DFT results

| compound | space group | system | functional | E_form [eV atom⁻¹] |
|---|---|---|---|---|
| hexagonal Ir12Sc2Si7 | P-6, #174 | - | DFT (r2SCAN) | -0.85 |
| rhombohedral Al3Gd2 | R-3m, #166 | - | DFT (r2SCAN) | -0.48 |
| trigonal Mg3SeS2 | P-3m1, #164 | - | HSEsol | -1.56 |
| orthorhombic CrCa2O4 | Pna2_1, #33 | - | r2SCAN+U | -2.83 |
| SrCu2Sb2 | C2/m | - | DFT (r2SCAN) | -0.50 |
| monoclinic HgAg2Ca2 | C2/m, #12 | - | DFT (PBEsol) | -0.40 |
| alpha-Ta3Ge | - | - | DFT (LDA) | -0.29 |
| orthorhombic GaNdTe2 | Cmcm, #63 | - | r2SCAN+rVV10 | -1.16 |
| rhombohedral K2SrSe2O8 | R-3m, #166 | - | r2SCAN+rVV10 | -1.76 |
| monoclinic In16ReTi47 | Cm, #8 | - | DFT (PBEsol) | -0.16 |
| GaV3O9 | P21/m | - | hybrid DFT (HSE06) | -2.08 |
| tetragonal Tl2SbSe | P4/mmm, #123 | - | r2SCAN+rVV10 | -0.12 |
| orthorhombic CrAlPt2O8 | Immm, #71 | - | r2SCAN+U | -1.59 |
| rhombohedral ZnCa7Sr24O32 | R3m, #160 | - | PBE0 | -2.76 |
| monoclinic V | C2/m, #12 | no spin | DFT (r2SCAN) | 0.98 |
| tetragonal Zr7HfBa8O24 | I4/mmm, #139 | - | DFT (r2SCAN) | -3.60 |
| monoclinic Bi2Pd | - | - | DFT (PBEsol) | -0.27 |
| normal spinel Ga2CoO4 | - | - | DFT (r2SCAN) | -1.84 |
| rhombohedral GaZnPS | R3m, #160 | - | r2SCAN+rVV10 | -0.72 |
| BaPt2Al | Pmmn | - | DFT (r2SCAN) | -0.98 |
| monoclinic Ru15SnC64O64 | C2/m, #12 | - | r2SCAN+rVV10 | -0.66 |
| olivine-type ZnNa2Cl4 | - | - | r2SCAN+rVV10 | -1.85 |
| monoclinic ReK4O4 | C2/m, #12 | - | DFT (r2SCAN) | -1.61 |
| pyrochlore Ru2Bi2O7 | - | - | DFT (PBEsol) | -1.19 |